Calculated properties

Calculations on Heusler TaRu$_{2}$Al (space group #225) with DFT-PBEsol yield a formation enthalpy of -0.72 eV/atom.

Calculations on Au$_{2}$HgSnS$_{3}$Te (space group #8) with r²SCAN+SOC (remark: doubtful: it includes the strain energy of another functional's geometry) yield a formation enthalpy of -0.15 eV/atom.

Calculations on TaNbW$_{2}$ (space group #225) with DFT-HSE06 (remark: doubtful: it includes the strain energy of another functional's geometry) yield a formation enthalpy of -0.07 eV/atom.

With DFT (LDA), we obtain for PdCuS2 (space group Pmna) (remark: doubtful: it includes the strain energy of another functional's geometry) a formation enthalpy of -0.35 eV/atom.

Calculations on W$_{4}$Ru (space group #87) with MS-PBEl (remark: doubtful: it includes the strain energy of another functional's geometry) yield a formation enthalpy of 0.13 eV/atom.

Calculations on RbHI$_{2}$ (space group #140) with DFT-r2SCAN yield a formation enthalpy of -1.00 eV/atom.

With WC, we obtain for BeZn$_{3}$Se$_{4}$ (space group #215) (remark: doubtful: it includes the strain energy of another functional's geometry) a formation enthalpy of -0.69 eV/atom.

Calculations on Sc$_{2}$InAl$_{2}$N$_{5}$ (space group #160) with DFT-HSE06 yield a formation enthalpy of -1.20 eV/atom.

Calculations on Al$_{5}$PAs$_{2}$Sb$_{2}$ (space group #160) with DFT-PBEsol yield a formation enthalpy of -0.29 eV/atom.

With AM05, we obtain for MoNiGa (space group #189) (remark: doubtful: it includes the strain energy of another functional's geometry) a formation enthalpy of -0.09 eV/atom.

With rev-vdW-DF2, we obtain for Cs$_{2}$KIrBr$_{6}$ (space group #225) a formation enthalpy of -1.43 eV/atom.

Calculations on Li$_{2}$CuAs (space group #216) with DFT-r2SCAN yield a formation enthalpy of -0.57 eV/atom.

Calculations on Co$_{4}$HfV$_{3}$ (space group #229) with r²SCAN-L yield a formation enthalpy of -0.18 eV/atom.

Calculations on Fr$_{2}$RhF$_{5}$ (space group #123) with r²SCAN-L (remark: doubtful: it includes the strain energy of another functional's geometry) yield a formation enthalpy of -2.35 eV/atom.

With DFT-PBEsol, we obtain for Cu$_{4}$SnSb (space group #166) a formation enthalpy of 0.14 eV/atom.

Calculations on KInCl$_{4}$ (space group #88) with r²SCAN+rVV10 yield a formation enthalpy of -1.75 eV/atom.

With DFT-PBEsol, we obtain for AuInSn (space group #216) a formation enthalpy of -0.21 eV/atom.

With DFT-PBEsol, we obtain for Sr$_{2}$CuAg$_{3}$Te$_{4}$ (space group #21) a formation enthalpy of -0.64 eV/atom.

With PET-MAD-S 1.6 (machine-learned potential), we obtain for Ca$_{2}$La$_{4}$Sn$_{2}$CN (space group #139) a formation enthalpy of -0.88 eV/atom.

With MS-PBEl, we obtain for ZnGaAlS3O (space group P1) (remark: doubtful: it includes the strain energy of another functional's geometry) a formation enthalpy of -1.11 eV/atom.

Calculations on Sc$_{4}$Y$_{3}$N$_{7}$ (space group #160) with optB88-vdW (remark: doubtful: it includes the strain energy of another functional's geometry) yield a formation enthalpy of -2.07 eV/atom.

With AM05, we obtain for Ag$_{3}$Si$_{2}$ (space group #166) a formation enthalpy of 0.16 eV/atom.

Calculations on MgZn$_{5}$Te$_{6}$ (space group #162) with DFT-PBEsol yield a formation enthalpy of -0.24 eV/atom.

With DFT-PBEsol, we obtain for CaZrSe$_{2}$ (space group #194) a formation enthalpy of -1.60 eV/atom.

With DFT-PBEsol, we obtain for Ni2CuIn (space group P4/mmm) a formation enthalpy of -0.09 eV/atom.

With PET-MAD-S 1.6 (machine-learned potential), we obtain for AgGa$_{2}$Zn$_{5}$ (space group #139) a formation enthalpy of 0.03 eV/atom.

With AM05, we obtain for Ba$_{2}$Cu$_{2}$Cd$_{2}$S$_{5}$ (space group #12) (remark: doubtful: it includes the strain energy of another functional's geometry) a formation enthalpy of -0.99 eV/atom.

With DFT-r2SCAN, we obtain for Ge$_{4}$SnC$_{3}$ (space group #156) a formation enthalpy of 0.68 eV/atom.

With DFT-HSE06, we obtain for NbWMoC$_{3}$ (space group #8) (remark: doubtful: it includes the strain energy of another functional's geometry) a formation enthalpy of -0.18 eV/atom.

With SCAN, we obtain for SiSn (space group P-4m2) (remark: doubtful: it includes the strain energy of another functional's geometry) a formation enthalpy of 0.18 eV/atom.

Calculations on Li$_{2}$AcBSe$_{3}$S (space group #8) with DFT-PBEsol yield a formation enthalpy of -1.22 eV/atom.

Calculations on AuIrS2 (space group R-3m) with rSCAN (remark: doubtful: it includes the strain energy of another functional's geometry) yield a formation enthalpy of -0.45 eV/atom.